Simulation summary

compound	space group	method	relative excess of the density of states just below the Fermi level over that just above [%]	min(DOS just below E$_F$, DOS just above E$_F$) [per eV per atom]
V$_2$Ni$_7$Si	C2/m	GGA-PBE	-11	0.62
PaOsB4	Cmmm	r²SCAN	-4	0.34